Simulation summary

With r2SCAN+rVV10, we obtain for a (11-20) slab of CuSiAsS (R3m, No. 160) an ionization energy of 5.02 eV.

With r²SCAN, we obtain for a (100) slab of RbCuHfTe3 (P2_1/m, No. 11) an ionization energy of 4.14 eV.

Calculations on a (010) slab of SrLaAlO4 (Cmcm, No. 63) with r²SCAN yield an ionization energy of 4.15 eV.

Calculations on the (100) surface of Ag2HgSnTe2S2 (C2) with r²SCAN yield an ionization energy of 5.10 eV.

With r²SCAN, we obtain for the (010) surface of Cu2MnSiS4 (Pmn21) an ionization energy of 5.33 eV.

With r²SCAN, we obtain for a (10-11) slab of ZnTaO3 (P-31m, No. 162) an ionization energy of 5.91 eV.

With r2SCAN+rVV10, we obtain for the (112) surface of Ga2BiAs (P-4m2) an ionization energy of 4.48 eV.

Calculations on the (001) surface of calcium ferrite-type MgAl2O4 (Pnma) with r²SCAN yield an ionization energy of 7.25 eV.

Calculations on a (010) slab of Cd4Se3S (Pmn2_1, No. 31) with r2SCAN+rVV10 yield an ionization energy of 5.98 eV.

Calculations on the (11-24) surface of KZnP (P63/mmc) with r²SCAN yield an ionization energy of 3.64 eV.

Calculations on a (0001) slab of Sb2Te3 (R-3m, No. 166) with LDA yield an ionization energy of 5.01 eV.

Calculations on a (210) slab of La2ZnO4 (Pnma, No. 62) with r²SCAN yield an ionization energy of 4.94 eV.

Calculations on a (114) slab of Mg3CdTe4 (P-4m2, No. 115) with r2SCAN+rVV10 yield an ionization energy of 5.93 eV.

Calculations on a (110) slab of zincblende MgSe (F-43m, No. 216) with r²SCAN yield an ionization energy of 6.45 eV.

With r²SCAN, we obtain for a (0001) slab of Li3ScO3 (R-3, No. 148) an ionization energy of 4.36 eV.

Calculations on the (001) surface of GeAsSe (Pnna) with r2SCAN+rVV10 yield an ionization energy of 5.91 eV.